First-principles data

crystal & system & functional & remark & result \\
\hline
defect complex of an oxygen vacancy and an added hydrogen atom near the a-HfO2/a-InGaZnO4 heterointerface & 1.9 Å into the amorphous HfO2 from interface 1 & r²SCAN & one site in one model; includes a wider rearrangement of the stack; a lower structure may be missing; the passivant doesn't stay bonded at the defect; binding against interstitial H probably comes from the glass's unlike sites, not an attraction; not checked against measurements & binding energy (positive if bound) relative to interstitial H 5.6 Å into the amorphous HfO2 (Fermi level at mid-gap of amorphous InGaZnO4) 0.36 eV \\
an O dangling bond (backed by three Hf) with added H near the interface of amorphous HfO2 on monolayer WS2 & 1.9 Å into the amorphous HfO2 from interface 1 & r2SCAN+rVV10 & one site in one model; a lower structure may be missing; not checked against measurements & binding energy (positive if bound) relative to interstitial H 5.6 Å into the amorphous HfO2 (Fermi level at the VBM of monolayer WS2) 0.07 eV; binding energy (positive if bound) relative to interstitial H 5.6 Å into the amorphous HfO2 (Fermi level at mid-gap of monolayer WS2) 0.07 eV; binding energy (positive if bound) relative to interstitial H 5.6 Å into the amorphous HfO2 (Fermi level at the CBM of monolayer WS2) 0.07 eV \\